We ran TM on cubic RhCu7 (Fm-3m) (remark: doubtful: the k-mesh, or the interpolation on it, may be too coarse) and found that its N(E) within ~0.4 eV of EF is 0.499 states/eV per atom. When monoclinic Sn4PtS3Se7 (Cm) is calculated with HSE, the calculated band-gap energy is 1.51 eV. We ran r2SCAN+rVV10 on the (100) face of tetragonal ZrNiCuSi2 (I-4m2) (7.4 Å thick) and found that its surface energy per unit area is 2.48 J/m2. We ran HSE on a neutral Pd-on-Br antisite in K5PdO2Br (P4/mmm) (36-atom cell) and found that its calculated maximum bandgap in the neighbourhood of the Fermi energy is 1.266 eV, its calculated E_LUMO − E_HOMO is 0.000 eV, its total magnetization of the cell is 1 Bohr magnetons and its largest local spin magnetic moment μ_spin is 0.128 Bohr magnetons. We ran HSE on the (010) surface of PbSnSSe (Cm) (6.3 Å film) and found that its calculated lowest direct bandgap is 1.534 eV. We ran r2SCAN+SOC on a neutral niobium-site vacancy (site 2 of 3) in trigonal Ta2Nb3C2N3 (P3m1) (40-atom cell, μi = μi(pure element)) and found that its defect formation enthalpy ΔHf is 4.00 eV. When a (10-10) slab of ScRuIn (≈11-Å-thick layer with the outermost In substituted by Ge, indices in the ordered crystal's lattice basis) is calculated with optB88-vdW, the N(E) within ~0.2 eV of EF is 0.719 states/eV per atom. When the (100) surface of In4AlPSb4 (Imm2) (4.4 Å film) is calculated with r2SCAN+SOC (remark: doubtful: it includes the strain energy of another functional's geometry), the surface energy per unit area is 0.39 J/m2.